Computed values

Calculations on an O atom (bonded to N, and to Mo of the surface) of intact adsorbed Co(CO)3(NO) on bare Mo(110) (coverage 0.89 per nm²) with PBEsol ΔSCF on r²SCAN+rVV10 geometries (remark: its lab check passed, but had no case like this) yield an O 1s binding energy (referenced to the Fermi level, calibrated to one measured line) of 530.76 eV.

With RPBE ΔSCF on r²SCAN+rVV10 geometries, we obtain for an O atom (in CH2O; bonded to H and C, and to Ta of the surface) of reacted HCOOH (split into CH2O (on Ta) and O (on Ta)) on bare θ-TaN(0001), ending in Ta (θ = 1.12 nm⁻²) (remark: its lab check passed, but had no case like this; the surface is metastable, as it has a lower form; other products may be lower) an O 1s binding energy (referenced to the Fermi level, calibrated to one measured line) of 532.68 eV.

Calculations on an O atom (bonded to O, and to Hf of the surface) of intact adsorbed O3 on fluorinated monoclinic HfO2(-111) surface (18.3 F/nm²) (θ = 0.76 nm⁻²) with HSE06 ΔSCF on r²SCAN+rVV10 geometries (remark: its lab check passed, but had no case like this; the surface is metastable, as it has a lower form; less sure, as electrons probably drifted into a level that the hole pulls down) yield an O 1s core ionization energy (relative to the vacuum level of the surface with no adsorbate, calibrated using one experimental peak) of 540.84 eV and an O 1s CLS relative to the substrate component of 2.89 eV.

With PBEsol ΔSCF on r²SCAN+rVV10 geometries, we obtain for a surface O atom (bonded to H and 2 Ti; level with the adsorbate-free surface's top heavy atom) beside reacted HCOOH (split into CHO2 (on Ti) and H (on O)) on bare rutile-phase TiO2 (110) substrate (θ = 0.87 nm⁻²) (remark: other products may be lower) an O 1s core ionization energy (relative to the vacuum level of the surface with no adsorbate, calibrated using one experimental peak) of 537.27 eV and an O 1s CLS relative to the substrate component of 1.15 eV.